Computed values

cesium metaphosphate (CsPO3) [P2_1/c] by HSE06 → calculated least direct gap 7.13 eV